Gd2S3-type yttrium oxide (-0.8% biaxial strain parallel to (001)) was studied in PBEsol, where its electron effective mass equals 0.61 electron masses.
Hf2SnSSe5 (P3m1, #156) (+2% biaxial strain parallel to (0001)) was studied in LDA, where its electron effective mass equals 0.44 electron masses.
LuSbO4 (P2/c, #13) was studied in PBEsol, where its electron effective mass equals 0.36 electron masses.
C2H6Zn (P21/c, #14) (external pressure of 1 GPa) was studied in rMGGAC, where its electron effective mass equals 1.01 electron masses.
Within PBEsol, MgCu2SiTe3S (Pc, #7) is found to have an electron effective mass of 0.15 electron masses.
Within HSE06, pyrite platinum pernitride (uniaxial strain ∥ [001]: +1.5%, transverse dimensions constant) (remark: doubtful) is found to have an electron effective mass of 0.61 electron masses.
RbSeO2F (P21/m, #11) (+1.6% biaxial strain parallel to (001)) was studied in r2SCAN, where its electron effective mass equals 1.32 electron masses.
HBr phase III (Cmc21) (+2.4% biaxial strain in the (001) plane) was studied in r2SCAN+D3(BJ), where its electron effective mass equals 0.40 electron masses.
Pb4SnS4Te (I4mm, #107) (uniaxial strain ε = +1% along [100]) was studied in r2SCAN, where its electron effective mass equals 0.22 electron masses.
CuNCO (Cmcm) (at 8 GPa) was studied in TASK, where its electron effective mass equals 0.57 electron masses.
InGaAl5P7 (R3m) was studied in HSE06, where its electron effective mass equals 0.33 electron masses.
Within PBEsol, Rb2AgNbO4 (I-42m, #121) is found to have an electron effective mass of 0.58 electron masses.
SnZn5Te6 (P3m1) was studied in PBEsol, where its electron effective mass equals 0.62 electron masses.
Within r2SCAN, tetragonal PbTiO3 (P4mm) (+1.5% shear strain between [110] and [001]) (remark: doubtful) is found to have an electron effective mass of 0.99 electron masses.
Within rev-vdW-DF2, tungsten diselenide (P-6m2, #187) (external pressure of 4 GPa) is found to have an electron effective mass of 0.49 electron masses.
Within r2SCAN, indium monosulfide (Pnnm, #58) (uniaxial strain ε = +1.5% along [100]) is found to have an electron effective mass of 0.39 electron masses. In experiments on unstrained InS (orthorhombic, Pnnm), the electron mass is 0.4 m_e.
Sb4TeSe3Br4 (P3m1, #156) was studied in HSE06+D3, where its electron effective mass equals 0.28 electron masses.
Within rVV10, C6H8O4 (P1) (remark: doubtful) is found to have an electron effective mass of 2.54 electron masses.
MgHgMn2Te4 (R3m, #160) was studied in HSE06 (remark: not the ground state), where its electron effective mass equals 0.10 electron masses.
Ag2GeS3 (Cc, #9) (+1.5% biaxial strain parallel to (001)) was studied in PBEsol (remark: doubtful: the gap is so narrow that the bands may be inverted), where its electron effective mass equals 0.08 electron masses.
Within rev-vdW-DF2, TlNbOBr4 (C2, #5) (+0.8% biaxial strain parallel to (010)) (remark: doubtful: the k-points may have missed a band edge, or a crossing of bands) is found to have an electron effective mass of 0.84 electron masses.
Within r2SCAN, LiLuS2 (R-3m, #166) (-1.5% biaxial strain parallel to (0001)) is found to have an electron effective mass of 0.43 electron masses.
Within HSE06+D3, C2H3AgClN (P21/m, #11) (external pressure of 0.5 GPa) is found to have an electron effective mass of 1.78 electron masses.
Within TASK, GaB2N2As (Fmm2) (on the lattice of AlB2N2As) is found to have an electron effective mass of 0.30 electron masses.